First-principles data

r2SCAN+rVV10 run on HgBO2 (P21/c) finished: bulk modulus = 34 GPa
DFT (r2SCAN) run on TiV2MoC4 (P3m1) finished: bulk modulus = 316 GPa